{"formula": "SrPb5Te6", "sg": "C2/m", "case": "+4.5% biaxial strain in the (010) plane", "xc": "r²SCAN+rVV10", "theoretical smallest direct gap [eV]": 1.253}
{"formula": "Ni₃SnN", "sg": "Pm3̄m", "case": "under biaxial strain of +1.5% in the (111) plane", "xc": "optB88-vdW", "atomic volume [Å^3/atom]": 12.2}
{"formula": "CuNb2S5O", "sg": "P1", "case": "+3% uniaxial strain along [010]", "xc": "r2SCAN", "theoretical E_gap [eV]": 0.00}
{"formula": "Y2PdZnAl4", "sg": "Amm2", "xc": "r2SCAN", "ΔEf [eV/atom]": -0.65}
{"formula": "Mg₂SiTe₄", "sg": "I4̄2m", "xc": "r²SCAN+D4", "atomic volume [Å^3/atom]": 34.1}
{"formula": "Sc₂RuAl", "sg": "P4/mmm", "case": "at a pressure of 1.5 GPa", "xc": "PET-OMat-S (machine-learned potential)", "lowest Γ-point phonon frequency excluding acoustic modes (imaginary reported as negative) [cm⁻¹]": 159.3}
{"formula": "VWAgPt", "sg": "Pmmm", "xc": "rev-vdW-DF2", "density of states within about 0.2 eV of the Fermi energy [states/eV per atom]": 1.025, "average band velocity magnitude at EF [10⁵ m/s]": 3.267}
{"formula": "CaPtSn", "sg": "P4/nmm", "xc": "vdW-DF3-opt2", "remark": "without LO-TO splitting", "highest Γ-point phonon frequency [cm⁻¹]": 200}
{"formula": "Cu₂InBSe₄", "sg": "I4̄", "xc": "evGW0@r²SCAN", "theoretical E_gap [eV]": 1.41}
{"formula": "YTlSe₂", "sg": "P6₃/mmc", "xc": "PET-OMat-S (machine-learned potential)", "ΔEf [eV/atom]": -1.40}
{"formula": "Ba2MgAu", "sg": "Amm2", "xc": "HSE06", "ΔEf [eV/atom]": -0.37}
{"formula": "TaMn₄Ru", "sg": "F4̄3m", "xc": "HISS", "theoretical E_gap [eV]": 0.00}
{"formula": "Ca₂H₃Cl", "sg": "P3̄m1", "xc": "r²SCAN+D3(BJ)", "average ε∞": 4.248, "long-wavelength refractive index n∞ averaged over polarisation directions": 2.061, "optical birefringence (extraordinary minus ordinary)": -0.165}
{"formula": "SnPb7Si4", "sg": "P1", "xc": "PBEsol", "density of states within about 0.4 eV of the Fermi energy [states/eV per atom]": 0.391}
{"formula": "MnRh2Al3", "sg": "P4/mmm", "xc": "HSE06", "density of states within about 0.2 eV of the Fermi energy [states/eV per atom]": 0.218, "electron spin polarization in an energy window around EF [%]": -29.10, "largest local magnetic moment (spin contribution) [Bohr magnetons]": 3.672}
{"formula": "Sc₂RuPt", "sg": "P4/mmm", "case": "under biaxial strain of +2% in the (100) plane", "xc": "LDA", "remark": "doubtful", "density of states within about 0.2 eV of the Fermi energy [states/eV per atom]": 0.244, "average band velocity magnitude at EF [10⁵ m/s]": 5.111}
{"formula": "SrAlSi", "sg": "I41md", "case": "on the lattice of SrGaSi", "xc": "OFR2", "density of states within about 0.2 eV of the Fermi energy [states/eV per atom]": 0.418}
{"formula": "CdBe₃S₃Se", "sg": "Pmm2", "case": "-1.5% uniaxial deformation along [100]", "xc": "r2SCAN", "remark": "without LO-TO splitting", "highest Γ-point phonon frequency [cm⁻¹]": 621}
{"formula": "CdSiS₃", "sg": "R3̄", "xc": "vdW-DF-C09", "mh* (harmonic average over directions) [m_e]": 0.648, "arithmetic mean of the Voigt and Reuss shear moduli [GPa]": 24.87, "Young's modulus E in the Hill approximation [GPa]": 67.96, "c11 [GPa]": 163.0, "c12 [GPa]": 78.33}
{"formula": "Ca₂HgO₃", "sg": "R3̄m", "xc": "r2SCAN", "atomic volume [Å^3/atom]": 15.9}
{"formula": "HfIrCu", "sg": "Cmcm", "case": "under biaxial strain of +0.8% in the (010) plane", "xc": "HSE12+SOC", "atomic volume [Å^3/atom]": 16.3}
{"formula": "CuBSSe", "sg": "Cc", "xc": "SevenNet-l3i5 (machine-learned potential)", "arithmetic mean of the Voigt and Reuss shear moduli [GPa]": 39.23, "Young's modulus E in the Hill approximation [GPa]": 102.9, "Poisson's ratio νH in the Hill approximation": 0.312, "longitudinal sound speed in the polycrystalline material [km s⁻¹]": 5.405, "transverse acoustic velocity vT in polycrystalline form [km s⁻¹]": 2.826, "Debye temperature ΘD from the average sound velocity [K]": 376.2}
{"formula": "Sr4TiSnO8", "sg": "C2/m", "xc": "PBEsol", "atomic volume [Å^3/atom]": 14.1}
{"formula": "Rb₂TlI₃", "sg": "Immm", "xc": "LDA", "lowest Γ-point phonon frequency excluding acoustic modes (imaginary reported as negative) [cm⁻¹]": 23.53, "average ε∞": 3.981, "long-wavelength refractive index n∞ averaged over polarisation directions": 1.995}